Holes in HoRh3C (Pm-3m) was studied in r2SCAN + spin-orbit coupling (remark: The undoped crystal's own electrons and holes change the coefficient by 10 μV/K or more up to 10²⁰ per cm³ at 300 K, up to 10²¹ at 600 K and up to 10²¹ at 900 K, and the second set's often at heavier doping and lower temperature too. Those values, of which some even have their sign reversed, hang on the overlap, and on giving electrons and holes the same relaxation time. r2SCAN can close a real gap. In the DFT code and without spin-orbit coupling, HSE06 gives these bands no gap), where its Seebeck coefficient S at T = 300 K and doping concentration 1e+18 cm⁻³ equals -10 μV K⁻¹, its Seebeck coefficient S at T = 300 K and doping concentration 1e+19 cm⁻³ equals -10 μV K⁻¹, its Seebeck coefficient S at T = 300 K and doping concentration 1e+20 cm⁻³ equals -9 μV K⁻¹ and its Seebeck coefficient S at T = 300 K and doping concentration 1e+21 cm⁻³ equals 24 μV K⁻¹. Within HSE06 + spin-orbit coupling, mobile holes (h⁺) in Ba1 O1 Sb2 Sr3 (I4mm, No. 107) is found to have a Seebeck coefficient S at T = 300 K and doping concentration 1e+18 cm⁻³ of 416 μV K⁻¹, a Seebeck coefficient S at T = 300 K and doping concentration 1e+19 cm⁻³ of 225 μV K⁻¹, a Seebeck coefficient S at T = 300 K and doping concentration 1e+20 cm⁻³ of 67 μV K⁻¹ and a Seebeck coefficient S at T = 300 K and doping concentration 1e+21 cm⁻³ of 21 μV K⁻¹. Mobile holes (h⁺) in lanthanum fluoroselenide (LaSeF) (P6_3/mmc, No. 194) was studied in r2SCAN + spin-orbit coupling, where its Seebeck coefficient S at T = 300 K and doping concentration 1e+18 cm⁻³ equals 520 μV K⁻¹, its Seebeck coefficient S at T = 300 K and doping concentration 1e+19 cm⁻³ equals 325 μV K⁻¹, its Seebeck coefficient S at T = 300 K and doping concentration 1e+20 cm⁻³ equals 147 μV K⁻¹ and its Seebeck coefficient S at T = 300 K and doping concentration 1e+21 cm⁻³ equals 43 μV K⁻¹. Within HSE06 + spin-orbit coupling, mobile holes (h⁺) in F7 Hf1 Y1 (P2_1, No. 4) (remark: The holes are so heavy that they may hop rather than move in bands, which the calculation assumes) is found to have a Seebeck coefficient S at T = 300 K and doping concentration 1e+18 cm⁻³ of 756 μV K⁻¹, a Seebeck coefficient S at T = 300 K and doping concentration 1e+19 cm⁻³ of 557 μV K⁻¹, a Seebeck coefficient S at T = 300 K and doping concentration 1e+20 cm⁻³ of 358 μV K⁻¹ and a Seebeck coefficient S at T = 300 K and doping concentration 1e+21 cm⁻³ of 154 μV K⁻¹. Free carriers (electrons) in Ge1 P2 S6 (R3, No. 146) was studied in HSE06 + spin-orbit coupling, where its Seebeck coefficient S at T = 300 K and doping concentration 1e+18 cm⁻³ equals -392 μV K⁻¹, its Seebeck coefficient S at T = 300 K and doping concentration 1e+19 cm⁻³ equals -210 μV K⁻¹, its Seebeck coefficient S at T = 300 K and doping concentration 1e+20 cm⁻³ equals -128 μV K⁻¹ and its Seebeck coefficient S at T = 300 K and doping concentration 1e+21 cm⁻³ equals -75 μV K⁻¹. Within HSE06 + spin-orbit coupling, mobile holes (h⁺) in Ba2 Mo1 O6 Sr1 (C2/m, No. 12) is found to have a Seebeck coefficient S at T = 300 K and doping concentration 1e+18 cm⁻³ of 670 μV K⁻¹, a Seebeck coefficient S at T = 300 K and doping concentration 1e+19 cm⁻³ of 472 μV K⁻¹, a Seebeck coefficient S at T = 300 K and doping concentration 1e+20 cm⁻³ of 283 μV K⁻¹ and a Seebeck coefficient S at T = 300 K and doping concentration 1e+21 cm⁻³ of 136 μV K⁻¹. Within HSE06 + spin-orbit coupling, holes in cubic antiperovskite Ca3GeO (Pm-3m) is found to have a Seebeck coefficient S at T = 300 K and doping concentration 1e+18 cm⁻³ of 313 μV K⁻¹, a Seebeck coefficient S at T = 300 K and doping concentration 1e+19 cm⁻³ of 144 μV K⁻¹ and a Seebeck coefficient S at T = 300 K and doping concentration 1e+20 cm⁻³ of 62 μV K⁻¹. Mobile holes (h⁺) in F6 Hg3 S2 Si1 (P-3m1, No. 164) was studied in r2SCAN + spin-orbit coupling, where its Seebeck coefficient S at T = 300 K and doping concentration 1e+18 cm⁻³ equals 743 μV K⁻¹, its Seebeck coefficient S at T = 300 K and doping concentration 1e+19 cm⁻³ equals 544 μV K⁻¹, its Seebeck coefficient S at T = 300 K and doping concentration 1e+20 cm⁻³ equals 347 μV K⁻¹ and its Seebeck coefficient S at T = 300 K and doping concentration 1e+21 cm⁻³ equals 155 μV K⁻¹.